Computed values

CaAg2ZrF8 [#82] by HSE06 -> calculated least direct gap 4.38 eV